1. ZrB2, (10-11) film, about 13 Å thick, with Ta for the outermost Zr: GGA-PBEsol electron work function 4.6 eV
2. Cs2SnBr2Cl2I2 in Fmmm: HSE average nearest-neighbor distance for chlorine atoms 2.467 angstrom
3. triclinic Pt₃Mg₅ in P-1, No. 2: GGA-PBEsol electronic density of states near the Fermi level (within about 0.4 eV) 0.350 states/eV per atom
4. Fe6Co in R-3m: r²SCAN total magnetic moment per atom 2.5 Bohr magnetons per atom
5. monoclinic CuAs₇PS₇Br in P2₁/c, No. 14, chlorine on the bromine site (Cl_Br), 1 in 4: HSE06+D3(BJ) calculated maximum bandgap in the neighbourhood of the Fermi energy 2.565 eV, calculated gap between the highest occupied and lowest unoccupied levels 2.565 eV
6. Ag2SnSbTe4 in P2/m, neutral Sn vacancy, 32-atom cell, from the pure elements: PET-OMat-S (machine-learned potential) defect formation energy 1.0 eV
7. VHf2TaC4 in R-3m, Nb substituting for Hf, 1 in 8: optB88-vdW electronic density of states near the Fermi level (within about 0.4 eV) 0.351 states/eV per atom
8. RbSr2O6I in R-3, Br substituting for I, 1 in 4: GGA-PBEsol substitution energy E_sub 4.3 eV
9. tetragonal NiPt₂CoFe₄ (110) in P4mm, No. 99, 7.5 Å film: HSE electron work function 4.7 eV
10. triclinic Mo₂O₂ICl₇ in P1, No. 1: r²SCAN+rVV10 effective mass of electrons 1.44 m_0
11. rhombohedral Ti₂Zr₂Ca₃BaO₁₂ in R3m, No. 160: LAK effective mass of electrons 1.20 m_0
12. monoclinic Au₂Ag₂As₃PO₈ in Pm, No. 6: r²SCAN+D3(BJ) hole effective mass mh* harmonically averaged over directions 0.311 m_0, formation energy referenced to the Pm phases of AgAuP₂O₄ and AgAuAs₂O₄ 4.176 meV per atom